Simulation summary

1. orthorhombic NbO8V3 (Cmmm): PBEsol mean atomic volume 10.2 A^3/atom